First-principles data

Compound	Space group	Method	Result
B4 W2 Zr1	#71	DFT-r2SCAN	unscreened free-carrier plasma energy ħω_p 5.76 eV; minimum unscreened plasma energy over polarizations 5.42 eV; lowest plasmon frequency 23.71 eV; α$_{s}$ (opaque sample) 37 %; VLT (10 nm film) 19 %; hyperbolic bandwidth 0.00 eV
CaScPd2Al4	Amm2	DFT-r2SCAN	unscreened free-carrier plasma energy ħω_p 4.25 eV; minimum unscreened plasma energy over polarizations 3.88 eV; lowest plasmon frequency 14.62 eV; negative of the ratio of the real to the imaginary part of the permittivity at 633 nm 0.15; α$_{s}$ (opaque sample) 40 %; VLT (10 nm film) 26 %
Hf2 Mg3	#166	DFT-r2SCAN	unscreened free-carrier plasma energy ħω_p 3.78 eV; minimum unscreened plasma energy over polarizations 3.23 eV; lowest plasmon frequency 13.65 eV; negative of the ratio of the real to the imaginary part of the permittivity at 633 nm 0.62; α$_{s}$ (opaque sample) 28 %; VLT (10 nm film) 19 %
Al1 Au1 Ca2	#11	DFT-r2SCAN	unscreened free-carrier plasma energy ħω_p 3.92 eV; minimum unscreened plasma energy over polarizations 2.30 eV; lowest plasmon frequency 10.03 eV; negative of the ratio of the real to the imaginary part of the permittivity at 633 nm 1.0; α$_{s}$ (opaque sample) 31 %; VLT (10 nm film) 48 %
Pd2 Ti1 Zn1	#225	DFT-r2SCAN	unscreened free-carrier plasma energy ħω_p 4.49 eV; lowest plasmon frequency 12.06 eV; negative of the ratio of the real to the imaginary part of the permittivity at 633 nm 0.02; α$_{s}$ (opaque sample) 43 %; VLT (10 nm film) 28 %; average imaginary part of the interband relative permittivity (800–2500 nm) 34
La4 Rh1 Se3	#65	r2SCAN+rVV10	unscreened free-carrier plasma energy ħω_p 2.51 eV; minimum unscreened plasma energy over polarizations 1.87 eV; lowest plasmon frequency 11.52 eV; α$_{s}$ (opaque sample) 62 %; VLT (10 nm film) 56 %; hyperbolic bandwidth 0.00 eV
Pd6 Sb1 Sn1	#123	DFT-r2SCAN	unscreened free-carrier plasma energy ħω_p 3.71 eV; minimum unscreened plasma energy over polarizations 3.22 eV; lowest plasmon frequency 13.71 eV; negative of the ratio of the real to the imaginary part of the permittivity at 633 nm 0.24; α$_{s}$ (opaque sample) 37 %; VLT (10 nm film) 16 %
As1 Nb1 Ni1	#62	DFT-r2SCAN	unscreened free-carrier plasma energy ħω_p 2.19 eV; minimum unscreened plasma energy over polarizations 2.05 eV; lowest plasmon frequency 22.01 eV; α$_{s}$ (opaque sample) 45 %; VLT (10 nm film) 23 %; hyperbolic bandwidth 0.00 eV
Au1 Ba2 Ga4 In3	#115	DFT-r2SCAN	unscreened free-carrier plasma energy ħω_p 4.38 eV; minimum unscreened plasma energy over polarizations 2.95 eV; lowest plasmon frequency 11.13 eV; negative of the ratio of the real to the imaginary part of the permittivity at 633 nm 0.15; α$_{s}$ (opaque sample) 38 %; VLT (10 nm film) 22 %
B2 Ru1 Y1	#62	DFT-r2SCAN	unscreened free-carrier plasma energy ħω_p 2.24 eV; minimum unscreened plasma energy over polarizations 2.13 eV; lowest plasmon frequency 19.04 eV; α$_{s}$ (opaque sample) 50 %; VLT (10 nm film) 25 %; hyperbolic bandwidth 0.00 eV
Hf2 N2 Ni1	#139	DFT-r2SCAN	unscreened free-carrier plasma energy ħω_p 4.98 eV; minimum unscreened plasma energy over polarizations 3.76 eV; lowest plasmon frequency 18.69 eV; α$_{s}$ (opaque sample) 50 %; VLT (10 nm film) 47 %; hyperbolic bandwidth 0.00 eV
Au1 Ba4 Zn1	#123	r2SCAN+rVV10	unscreened free-carrier plasma energy ħω_p 2.89 eV; minimum unscreened plasma energy over polarizations 1.97 eV; lowest plasmon frequency 7.98 eV; negative of the ratio of the real to the imaginary part of the permittivity at 633 nm 0.57; α$_{s}$ (opaque sample) 45 %; VLT (10 nm film) 47 %
Ir1 Pt7 Rh4	#164	DFT-r2SCAN	unscreened free-carrier plasma energy ħω_p 7.16 eV; minimum unscreened plasma energy over polarizations 6.57 eV; negative of the ratio of the real to the imaginary part of the permittivity at 633 nm 1.2; α$_{s}$ (opaque sample) 17 %; VLT (10 nm film) 14 %; hyperbolic bandwidth 0.00 eV
Pd1 Pt2 Y3	#65	DFT-r2SCAN	unscreened free-carrier plasma energy ħω_p 6.35 eV; minimum unscreened plasma energy over polarizations 5.90 eV; lowest plasmon frequency 10.83 eV; negative of the ratio of the real to the imaginary part of the permittivity at 633 nm 0.55; α$_{s}$ (opaque sample) 39 %; VLT (10 nm film) 46 %
Ge1 La3 Te2	#71	r2SCAN+rVV10	unscreened free-carrier plasma energy ħω_p 3.33 eV; minimum unscreened plasma energy over polarizations 3.21 eV; lowest plasmon frequency 0.92 eV; width of the transparency window above the plasmon 0.02 eV; α$_{s}$ (opaque sample) 65 %; VLT (10 nm film) 47 %
Cu2 Sc1 Sr1	#123	DFT-r2SCAN	unscreened free-carrier plasma energy ħω_p 4.48 eV; minimum unscreened plasma energy over polarizations 3.81 eV; lowest plasmon frequency 11.17 eV; negative of the ratio of the real to the imaginary part of the permittivity at 633 nm 0.01; α$_{s}$ (opaque sample) 42 %; VLT (10 nm film) 41 %
Ca1 Ga1 Rh2 Sn1	#129	DFT-r2SCAN	unscreened free-carrier plasma energy ħω_p 4.09 eV; minimum unscreened plasma energy over polarizations 3.18 eV; lowest plasmon frequency 12.46 eV; negative of the ratio of the real to the imaginary part of the permittivity at 633 nm 0.19; α$_{s}$ (opaque sample) 38 %; VLT (10 nm film) 29 %
C3 Mo2 Sc1 Ti1	#8	DFT-r2SCAN	unscreened free-carrier plasma energy ħω_p 3.39 eV; minimum unscreened plasma energy over polarizations 3.14 eV; lowest plasmon frequency 19.70 eV; α$_{s}$ (opaque sample) 46 %; VLT (10 nm film) 24 %; hyperbolic bandwidth 0.00 eV
Cu5AlSi2	Pbam	DFT-r2SCAN	unscreened free-carrier plasma energy ħω_p 6.71 eV; minimum unscreened plasma energy over polarizations 6.58 eV; lowest plasmon frequency 17.92 eV; negative of the ratio of the real to the imaginary part of the permittivity at 633 nm 1.1; α$_{s}$ (opaque sample) 27 %; VLT (10 nm film) 29 %
Y4BiSb2As	P2/m	r2SCAN+rVV10	unscreened free-carrier plasma energy ħω_p 1.96 eV; minimum unscreened plasma energy over polarizations 1.85 eV; lowest plasmon frequency 15.31 eV; α$_{s}$ (opaque sample) 61 %; VLT (10 nm film) 37 %; hyperbolic bandwidth 0.00 eV
Ir4 Sn4 Sr3	#217	DFT-r2SCAN	unscreened free-carrier plasma energy ħω_p 2.12 eV; lowest plasmon frequency 12.43 eV; α$_{s}$ (opaque sample) 54 %; VLT (10 nm film) 35 %; average imaginary part of the interband relative permittivity (800–2500 nm) 22
Y3MgN	Pmmm	DFT-r2SCAN	unscreened free-carrier plasma energy ħω_p 2.78 eV; minimum unscreened plasma energy over polarizations 1.49 eV; lowest plasmon frequency 3.16 eV; width of the transparency window above the plasmon 0.00 eV; negative of the ratio of the real to the imaginary part of the permittivity at 633 nm 0.06; α$_{s}$ (opaque sample) 47 %
Ca1 Cu2 In1	#62	DFT-r2SCAN	unscreened free-carrier plasma energy ħω_p 3.64 eV; minimum unscreened plasma energy over polarizations 3.24 eV; lowest plasmon frequency 11.22 eV; negative of the ratio of the real to the imaginary part of the permittivity at 633 nm 0.62; α$_{s}$ (opaque sample) 34 %; VLT (10 nm film) 27 %
Al1 Rh2 Zr1	#123	DFT-r2SCAN	unscreened free-carrier plasma energy ħω_p 5.54 eV; minimum unscreened plasma energy over polarizations 4.95 eV; lowest plasmon frequency 15.13 eV; α$_{s}$ (opaque sample) 42 %; VLT (10 nm film) 23 %; hyperbolic bandwidth 0.00 eV
Al1 Co1 Fe1 Si1	#216	DFT-r2SCAN	unscreened free-carrier plasma energy ħω_p 3.35 eV; lowest plasmon frequency 23.13 eV; α$_{s}$ (opaque sample) 51 %; VLT (10 nm film) 26 %; average imaginary part of the interband relative permittivity (800–2500 nm) 23
Ba2 Ga3 Ni4 Si1	#115	DFT-r2SCAN	unscreened free-carrier plasma energy ħω_p 4.22 eV; minimum unscreened plasma energy over polarizations 2.70 eV; lowest plasmon frequency 11.57 eV; negative of the ratio of the real to the imaginary part of the permittivity at 633 nm 0.56; α$_{s}$ (opaque sample) 40 %; VLT (10 nm film) 37 %
Bi4 Pd3 Pt1 Sr2	#115	r2SCAN+rVV10	unscreened free-carrier plasma energy ħω_p 3.94 eV; minimum unscreened plasma energy over polarizations 1.85 eV; lowest plasmon frequency 10.93 eV; negative of the ratio of the real to the imaginary part of the permittivity at 633 nm 0.52; α$_{s}$ (opaque sample) 41 %; VLT (10 nm film) 45 %
Ge1 In3 O6	#36	DFT-r2SCAN	unscreened free-carrier plasma energy ħω_p 3.08 eV; minimum unscreened plasma energy over polarizations 2.79 eV; lowest plasmon frequency 1.84 eV; interband absorption onset energy 4.77 eV; width of the transparency window above the plasmon 2.93 eV; α$_{s}$ (opaque sample) 62 %
Y2BC2	I4/mmm	DFT-r2SCAN	unscreened free-carrier plasma energy ħω_p 3.99 eV; minimum unscreened plasma energy over polarizations 2.84 eV; lowest plasmon frequency 12.73 eV; α$_{s}$ (opaque sample) 60 %; VLT (10 nm film) 47 %; hyperbolic bandwidth 0.00 eV
TbCo2Si2	I4/mmm	DFT-r2SCAN	unscreened free-carrier plasma energy ħω_p 4.08 eV; minimum unscreened plasma energy over polarizations 3.44 eV; lowest plasmon frequency 17.23 eV; negative of the ratio of the real to the imaginary part of the permittivity at 633 nm 0.18; α$_{s}$ (opaque sample) 45 %; VLT (10 nm film) 39 %
Al3 Hf2 Ir1	#194	DFT-r2SCAN	unscreened free-carrier plasma energy ħω_p 3.44 eV; minimum unscreened plasma energy over polarizations 2.34 eV; lowest plasmon frequency 18.61 eV; α$_{s}$ (opaque sample) 47 %; VLT (10 nm film) 24 %; hyperbolic bandwidth 0.00 eV
Ag2 Ba2 Zn15	#166	DFT-r2SCAN	unscreened free-carrier plasma energy ħω_p 4.29 eV; minimum unscreened plasma energy over polarizations 3.82 eV; lowest plasmon frequency 10.66 eV; negative of the ratio of the real to the imaginary part of the permittivity at 633 nm 0.54; α$_{s}$ (opaque sample) 27 %; VLT (10 nm film) 17 %